First-principles data

Q: What does DFT (PBE) give for cadmium telluride (CdTe)?
A: The calculated density is 5.50 g/cm^3, the formation energy with respect to competing phases is -304 meV/atom and the E_coh per atom is 2.04 eV per atom.
Experimentally, it has a density of 5.85 g/cm³ (300 K) and a cohesive energy of 2.06 eV per atom (heats of formation).

Task: estimate the r2SCAN meta-GGA result for orthorhombic VNiOs2 (No. 63).
Answer: calculated band-gap energy 0.00 eV

Q: What does PBEsol+U+V give for orthorhombic K2CuPtO4 (No. 65) (element: Cu)?
A: The average U value from linear response theory is 9.50 eV, the metal–ligand Hubbard ⟨V⟩ (LR) is 1.07 eV and the d-state share of the valence band edge calculated with PBEsol+U+V is 20 %.

Task: estimate the r2SCAN meta-GGA result for orthorhombic PbCu3O4 (No. 74).
Answer: atomic volume 12.2 Å³/atom

Task: estimate the DFT (PBE) result for orthorhombic NaBiMn2O6 (No. 46).
Answer: calculated density 6.05 g/cm^3, E_coh per atom 4.47 eV per atom and D(EF) 0.42 per eV per atom

Q: What does r2SCAN meta-GGA give for CaUO4 (Cmmm) (no spin)?
A: The bulk modulus K is 115 GPa.

Q: What does r2SCAN+rVV10 give for orthorhombic K2Na(OH)3·6H2O (No. 35)?
A: The calculated density is 1.89 g/cm^3, the formation energy with respect to competing phases is 9 meV/atom and the E_coh per atom is 3.60 eV per atom.

Task: estimate the HSE06 hybrid DFT result for BeAlO(BO3) (P21).
Answer: atomic volume 9.5 Å³/atom

Q: What does PBEsol+DMFT at 600 K, paramagnetic give for cubic titanium tribromide (TiBr3) (No. 221) (double counting: following, kelvin: 600)?
A: The Eg (DMFT, paramagnetic) is 0.0 eV, the ratio of the DMFT effective mass to the band mass is 2.2, the γ_DMFT per f.u. is 16.7 mJ/(mol K²), the largest long-lived local moment along one axis in paramagnetic DMFT is 0.7 μB and the largest unscreened (instantaneous) local moment along one axis within DMFT is 1.51 μB.

Q: What does DD-r2SCANH with spin-orbit coupling give for tetragonal K2ThCl6 (No. 87)?
A: The bandgap difference (lowest direct − fundamental, DD-r2SCANH) is 0.09 eV.

Q: What does r2SCAN meta-GGA give for cubic Zr2RhCd (No. 225)?
A: The E_f is -0.31 eV per atom.

Task: estimate the r2SCAN+rVV10 result for monoclinic tungsten trioxide (WO3) (No. 14).
Answer: shear elastic modulus 56 GPa and E 124 GPa

Task: estimate the r2SCAN+U result for triclinic Li3Cr2O5 (No. 1).
Answer: atomic volume 8.4 Å³/atom

Q: What does r2SCAN+DMFT on the frontier bands at 600 K, paramagnetic give for triclinic Mg2ScRuO6 (No. 2) (bands: r2scan, kelvin: 600)?
A: The paramagnetic DMFT energy gap in a low-energy model of the frontier bands is 3.2 eV, the long-lived local moment along one axis from paramagnetic DMFT on the frontier bands is 3 μB and the instantaneous local magnetic moment along one axis from DMFT on the frontier bands is 2.99 μB.

Task: estimate the HSE06 hybrid DFT result for trigonal ordered AgBr0.5Cl0.5 (No. 156).
Answer: total magnetic moment per atom 0.00 μ_B/atom

Task: estimate the r2SCAN+U result for monoclinic GaAl2CrO6 (No. 8).
Answer: E_f -2.77 eV per atom

Q: What does r2SCAN+U give for rhombohedral nickel(III) oxide (Ni2O3) (No. 167)?
A: The atomic volume is 9.1 Å³/atom.

Task: estimate the r2SCAN meta-GGA result for tetragonal MgZrGe (No. 129).
Answer: bulk modulus K 95 GPa

Q: What does r2SCAN+D4 give for orthorhombic sulfur dibromide (SBr2) (No. 34)?
A: The calculated density is 3.42 g/cm^3 and the formation energy with respect to competing phases is 129 meV/atom.

Q: What does r2SCAN meta-GGA give for U5Si2PO (Cmcm)?
A: The largest local moment is 2.02 μB, the magnetisation μ0M is 0.18 T and the unsigned degree of spin polarisation at EF is 19 %.

Q: What does r2SCAN meta-GGA give for LuYWO6 (P-1)?
A: The E_f is -3.23 eV per atom.

Q: What does rev-vdW-DF2 give for orthorhombic Sn2SF2 (No. 44)?
A: The calculated density is 5.05 g/cm^3 and the formation energy with respect to competing phases is 120 meV/atom.

Task: estimate the HSE06 hybrid DFT result for tetragonal BaSrRhH5 (No. 129).
Answer: calculated band-gap energy 0.90 eV

Task: estimate the r2SCAN meta-GGA result for RuIrZn2 (P4/mmm).
Answer: shear elastic modulus 50 GPa and E 138 GPa

Task: estimate the r2SCAN meta-GGA result for tetragonal LaRuAsH (No. 129).
Answer: atomic volume 17.1 Å³/atom

Q: What does DFT (PBE) give for orthorhombic V2O(PO4) (No. 70)?
A: The shear elastic modulus is 77 GPa and the E is 200 GPa.

Task: estimate the PBEsol+U+V result for monoclinic CsCoAlF6 (No. 12) (element: Co).
Answer: average U value from linear response theory 7.20 eV, metal–ligand Hubbard ⟨V⟩ (LR) 1.21 eV and d-state share of the valence band edge calculated with PBEsol+U+V 45 %

Task: estimate the HSE06 hybrid DFT result for Ba2MnUO6 (Fm-3m).
Answer: Eg^HSE06 2.18 eV

Task: estimate the r2SCAN+rVV10 result for MgH2F4 (Pnnm).
Answer: calculated Eg (direct) 8.28 eV

Q: What does r2SCAN, of the electrons alone give for K2Sr(O2)2 (Ibam)?
A: The refr. index is 1.622 and the birefringence is 0.027.

Q: What does r2SCAN meta-GGA give for Eu2Nb5O9 (P4/mmm)?
A: The atomic volume is 12.9 Å³/atom.

Task: estimate the r2SCAN+rVV10 result for CaMn2Sb2 (P-3m1).
Answer: E_f -0.62 eV per atom